DFT results

zero-bias junction of w-AlN(0001) with Ti-terminated TiN(111) on both sides, 8 cation planes thick, rock-salt TiN strained to fit the film, abrupt single-domain model, with 1/3 N removed for each outermost cation at its top interface, polarized toward the top interface by PBEsol with a finer k-mesh on r2SCAN+rVV10 geometries (remark: not checked against measurements; includes any change in the interface's reconstruction) → energy change from the stoichiometric interface (relative to N2 at 0 K, uncorrected) 3.68 eV per N removed